BEEF-vdW on rev-vdW-DF2 geometries run on bare (100)-oriented copper surface, ordered monolayer of the phosphonic acid C10H6F17O3P (R-PO(OH)2 → RPO3* + H2, R = 1H,1H,2H,2H-perfluorodecyl), 2.63 molecules per nm², 1 per cell (remark: this kind of calculation missed its lab check; such changes were mostly too negative) finished: coating-induced work function change = 1.77 eV
rev-vdW-DF2 run on clean alpha-Al2O3 (0001), ordered monolayer of the sulfonic acid C6H6O3S (R-SO3H → RSO3* + H*, R = phenyl, H* on a surface anion), 5.11 molecules per nm², 2 per cell (remark: this kind of calculation missed its lab check; such changes were mostly too negative; includes a rearrangement of the surface) finished: surface-dipole contribution to the work function change on coating (vacuum-level step, no band bending) = -2.91 eV
rev-vdW-DF2 run on bare monoclinic HfO2(001), ordered monolayer of the thiol C4H10S (R-SH → RS* + H*, R = butyl, H* on a surface anion), 3.79 molecules per nm², 1 per cell (remark: this kind of calculation missed its lab check; such changes were mostly too negative) finished: surface-dipole contribution to the work function change on coating (vacuum-level step, no band bending) = -1.27 eV